First-principles data

| Formula | Space group | Theory | ΔE_mix vs. P4/mmm LaSnBi2 and P4/mmm CeSnBi2 [meV atom⁻¹] | DOS near E_F (about ±0.4 eV) [states/eV per atom] | G_VRH [GPa] | E_Hill [GPa] | Γ-point frequency of the computational cell's topmost phonon branch [cm^-1] | Isotropic Poisson ratio (VRH) |
|---|---|---|---|---|---|---|---|---|
| La-Ce-Sn-Bi compound LaCe2Sn3Bi6 | #12 | DFT (PBEsol) | -0.091 | 1.653 | 20.88 | 56.32 | 125.7 | 0.349 |